DFT results

EuRhIr (Imma, #74) by DFT (PBEsol) -> PBEsol E_g of the non-f bands at the Hubbard-I valence 0.0 eV
KCaSb (F-43m) by HSE06 hybrid DFT -> computed bandgap 2.1 eV
CrB-type scandium monosilicide (Cmcm, #63) by r2SCAN meta-GGA -> theoretical density 3.35 g cm⁻³, energy above the lowest-energy combination of other phases -92 meV per atom, atomisation energy per atom 5.22 eV per atom, DOS at E_F 0.49 per eV per atom [experiment: density = 3.363 g/cm³ (X-ray)]
LuMgGaO4 (R3m, #160) by r2SCAN meta-GGA -> net spin moment 0.0 μB/atom
Cs2Be2(SO4)3 (Imm2, #44) by r2SCAN meta-GGA -> volume per atom 17 Å³ per atom
Li3Br2Cl (P-3m1) by r2SCAN meta-GGA -> volume per atom 19 Å³ per atom
K2Cu2ZnO4 (I4/mmm, #139) by r2SCAN meta-GGA -> heat of formation -1.1 eV per atom
V3Tc2F15 (R32, #155) by r2SCAN+U -> max. atomic moment 2.08 Bohr magnetons, saturation magnetic polarisation J_s 0.08 T, absolute spin polarisation at the Fermi level 100 %, magnetic energy difference ΔE = E_other − E_FM (lowest-energy other order) -94 meV per magnetic atom
DyMg7 (R-3m, #166), spin-unpolarized by DFT (PBE) -> heat of formation 0.0 eV per atom
Ta2CN (R-3m, #166) by DFT (PBE) -> theoretical density 14.51 g cm⁻³, energy above the lowest-energy combination of other phases 92 meV per atom, atomisation energy per atom 8.13 eV per atom, DOS at E_F 0.27 per eV per atom
ThCr2Si2-type SrPd2Sb2 by r2SCAN meta-GGA -> volume per atom 24 Å³ per atom
α-NaFeO2-type KBiSe2 by r2SCAN meta-GGA -> theoretical density 5.51 g cm⁻³, energy above the lowest-energy combination of other phases -59 meV per atom, atomisation energy per atom 2.97 eV per atom